Simulation summary

* V_S–Cl pair near the amorphous Al$_2$O$_3$/1L MoS$_2$ heterointerface, 1.5 Å from interface 1 in monolayer MoS$_2$: HSE06+D3(BJ) (remark: one site in one model; not checked against measurements) passivation reaction energy (negative if exothermic) exchanging atoms with Cl2 molecules (Fermi level at mid-gap of monolayer MoS2) -2.85 eV, passivation reaction energy (negative if exothermic) from HCl, releasing 1/2 H2 (Fermi level at mid-gap of monolayer MoS2) -1.87 eV
* Ga DB (As_3 back-bonds) with added Cl near the HfO$_2$/GaAs(110) interface, in GaAs, 0.9 Å from interface 2 (lower (110) face of GaAs, against HfO$_2$): HSE06 (remark: one site in one model; the site was built around H, so may be tight; a lower structure may be missing; the passivant also bonds to other atoms; not checked against measurements) passivation reaction energy (negative if exothermic) exchanging atoms with Cl2 molecules (Fermi level at mid-gap of GaAs) -1.80 eV, passivation reaction energy (negative if exothermic) from HCl, releasing 1/2 H2 (Fermi level at mid-gap of GaAs) -0.82 eV
* O vacancy with added Cl near the interface of orthorhombic HfO$_2$(100) on amorphous SiO$_2$, 0.3 Å deep in the o-phase HfO$_2$, relative to interface 1: HSE06 (remark: one site in one model; includes a wider rearrangement of the stack; not checked against measurements) passivation reaction energy (negative if exothermic) exchanging atoms with Cl2 molecules (Fermi level at mid-gap of orthorhombic HfO2) -0.97 eV, passivation reaction energy (negative if exothermic) from HCl, releasing 1/2 H2 (Fermi level at mid-gap of orthorhombic HfO2) 0.01 eV